DFT results

With HSE06@PBE, we obtain for the (11-20) surface of In2GaAlO6 (indium gallium aluminum oxide) [R-3] (10.5 Å film) a calculated bandgap of 3.0 eV.
With SCAN, we obtain for chalcopyrite lithium indium ditelluride [I-42d] a calculated bandgap of 1.7 eV. Experiment gives it a band gap of 1.5 eV (tetragonal, direct).